Simulation summary

## body-centered cubic V, Ag(V), 1 in every 54 substituted
LDA+SOC results
remark: doubtful
substitution energy: 0.6 eV

## Mg3Cd3S2Te4 (P1, #1), P(S) (next to 2 Cd and 2 Mg), 1 in every 6 substituted
r2SCAN+rVV10 results
remark: doubtful: it includes the strain energy of another functional's geometry
substitution energy: 2.7 eV